Computed values

| compound | case | functional | remark | min. d(W–W), intracluster [angstrom] | shortest bond length to surface O [angstrom] | sum of the Bader charges of the cluster atoms [e] | m_s of the cluster (Hirshfeld, net) [μB] | cluster–substrate binding energy excluding the relaxation of the detached cluster (positive = bound) [eV] |
|---|---|---|---|---|---|---|---|---|
| cluster of 4 W atoms on the clean rutile TiO2(110) surface | lowest in energy among the heaped or upright isomers | r2SCAN+rVV10 | depends on the slab's thickness | 2.34 | 2.01 | 2.29 | 0.0 | 9.44 |